Computed values

Compound	System	Theory	Remark	Result
reaction Mo(CH2CHCH2)Cp(CO)2* → Mo(CH2CHCH2)(CO)2* + (Cp)* on Mo(110) precovered with 1.7 CH2CHCH2 per nm²	lateral cell area: 1.75 nm²	harmonic transition-state theory on RPBE//rev-vdW-DF2	an adsorbed state may be short-lived; a lower path may have been missed; only an estimate, as no saddle converged; may be too fast, as any rise to the separated fragments isn't counted; DFT didn't follow the whole path	200 °C forward rate constant, log10(k/s⁻¹) -13.5; 300 °C forward rate constant, log10(k/s⁻¹) -8.6; 400 °C forward rate constant, log10(k/s⁻¹) -5.2
the reaction CN* → C* + N* on Ru(0001) precovered with 5.9 N per nm²	1.02 nm² cell	harmonic transition-state theory on optB88-vdW//rev-vdW-DF2	the same calculation in rev-vdW-DF2 missed its lab check on clean surfaces' barriers	200 °C forward rate constant, log10(k/s⁻¹) -11.9; 300 °C forward rate constant, log10(k/s⁻¹) -7.6; 400 °C forward rate constant, log10(k/s⁻¹) -4.6; log10 k_b (s⁻¹ per site, unit coverages) at 300 °C -1.8